DFT results

At the DD-r²SCAN level, interstitial Ru (Ru_{i}) in 4H-SiC (total magnetic moment 1 μB for q = +1 and 0 μB for q = 0, metastable configuration at q = 0) (remark: one charge is never the lowest (negative U); a lower electronic state was found; such values missed their lab check) shows a vertical optical emission energy, conduction band to defect, charge +1 before capture of 0.11 eV, a vertical optical transition energy for electron ionization at q = 0 of 1.55 eV, a vertical PL energy, valence band hole captured by the defect at q = 0 of 1.95 eV and a vertical absorption energy for exciting a valence band electron to the defect at charge +1 of 3.39 eV.